Cobalt substituting for magnesium in MgO (charge +2, spin 1/2, about D3d symmetry, nucleus: Co with 6 O at 1.92 Å, part of the defect and with the most spin) was studied in HSE06 (remark: transition-metal guests' couplings missed their lab check; the orbital term is left out, and may be large), where its isotropic ⁵⁹Co hyperfine coupling a equals -99.7 MHz and its axial ⁵⁹Co hyperfine coupling b (A∥ = a + 2b) equals 138 MHz.

Cobalt substituting for titanium in rutile TiO$_{2}$ (space group P4$_{2}$/mnm) (charge +2, spin 3/2, about Cs symmetry, nucleus: Co with 6 O at 1.81 to 1.91 Å, part of the defect, 1.83 Å from the atom with the most spin) was studied in DD-PBE0 on HSE06 geometries (remark: transition-metal guests' couplings missed their lab check; a lower, rearranged state exists; the orbital term is left out, and may be large), where its isotropic ⁵⁹Co hyperfine coupling a equals -64.5 MHz and its axial ⁵⁹Co hyperfine coupling b (A∥ = a + 2b) equals -21.4 MHz.